First-principles data

gaseous NiF2, name: nickel difluoride
functional: ωB97M-V//ωB97X-D3(BJ)
Ni 3d share of the extra electron's orbital in the relaxed anion: 90 %
F 2p share of the extra electron's orbital in the relaxed anion: 9 %
root-mean-square radius of the extra electron's orbital in the relaxed anion: 0.9 Å

gaseous NiCl(NH2), name: amidochloronickel
functional: ωB97M-V//ωB97X-D3(BJ)
Ni 3d share of the extra electron's orbital in the relaxed anion: 81 %
Ni 4s share of the extra electron's orbital in the relaxed anion: 16 %
root-mean-square radius of the extra electron's orbital in the relaxed anion: 1.0 Å